DFT results

Calculations on the reaction (O)2Sn(NMe2)2* + H2O → (O)2Sn(NMe2)(OH)* + HNMe2 (co-reactant's ligand exchange; following O-H* + Sn(NMe2)4 → O-Sn(NMe2)3* + HNMe2 and then O-H* + O-Sn(NMe2)3* → (O)2Sn(NMe2)2* + HNMe2; the grafted Sn is bonded to two O of the surface) on a-SiO2 surface with an areal OH density of 4.1 × 10¹⁴ cm⁻² (simulation box cross-sectional area: 1.45 nm2) with r2SCAN+rVV10 (remark: one patch of a glass that a learned potential made) yield a saddle-point distance R(Sn···O) of the bond formed in the reaction of 2.33 Å, a saddle-point distance R(H···O) of the bond formed in the reaction of 1.73 Å, a saddle-point distance R(H···N) of the bond formed in the reaction of 1.40 Å, an interatomic O-H distance at the TS for the shorter of two bonds that break of 0.99 Å, a transition-state O-H bond length, longer of the two bonds broken of 1.11 Å and a saddle-point distance R(Sn···N) of the bond broken in the reaction of 2.11 Å.